Li1 S6 Ti3 (P-3m1) (cell and coordinates from the r²SCAN meta-GGA) was studied in r2SCAN + Boltzmann transport with a constant mean free path (remark: not checked against measurements; without dispersion, so weakly bound layers or chains may lie too far apart), where its three-axis average of the transverse orbital MR at a field-mean free path product of 100 T nm equals 1.6 %, its three-axis average of the transverse orbital MR at a field-mean free path product of 1000 T nm equals 73 %, its orbital Δρ/ρ (B ∥ I, three-axis average, Bℓ = 100 T nm) equals 0.58 % and its orbital Δρ/ρ (B ∥ I, three-axis average, Bℓ = 1000 T nm) equals 36 %.